{"compound": "Cu2Cd Laves phase", "space_group": "P63/mmc", "system": "r2SCAN structure", "method": "LAK + Boltzmann transport with a constant mean free path", "remark": "the same calculation in r2SCAN missed its lab check", "single-band carrier concentration at 295 K from the absolute value of the mean R_H [×10²² cm⁻³]": 9.44, "295 K Hall mobility per nm of MFP [cm²/Vs]": 0.685}
{"compound": "Os2LuSi2", "space_group": "I4/mmm", "system": "r²SCAN geometry", "method": "LAK + Boltzmann transport with a constant mean free path", "remark": "the same calculation in r2SCAN missed its lab check", "single-band carrier concentration at 295 K from the absolute value of the mean R_H [×10²² cm⁻³]": 3.16, "295 K Hall mobility per nm of MFP [cm²/Vs]": 1.67}
{"compound": "Pt2YSi2", "space_group": "I4/mmm", "system": "r²SCAN geometry", "method": "r2SCAN + Boltzmann transport with a constant mean free path", "remark": "this method missed its lab check", "single-band carrier concentration at 295 K from the absolute value of the mean R_H [×10²² cm⁻³]": 6.20, "295 K Hall mobility per nm of MFP [cm²/Vs]": 0.897}
{"compound": "CaNi4Sn2", "space_group": "I4/mcm", "system": "r2SCAN structure", "method": "PBEsol + Boltzmann transport with a constant mean free path", "remark": "the same calculation in r2SCAN missed its lab check; so anisotropic that a polycrystal's value can lie far from the mean", "single-band carrier concentration at 295 K from the absolute value of the mean R_H [×10²² cm⁻³]": 2.55, "295 K Hall mobility per nm of MFP [cm²/Vs]": 1.56}